Simulation summary

Formula; System; Functional; Remark; Lowest bound-state energy found, referenced to the separated reactants [eV]; ΔE_rxn from the most strongly bound state found to the separated products [eV]
β-ZrF₄(100) surface; ligand transfer F* + HBr → Br* + HF, which hands Br to a top Zr atom (originally bonded to 6 F), surface unit cell of 1.54 nm²; r2SCAN+rVV10; not checked against measurements; -0.75; 0.99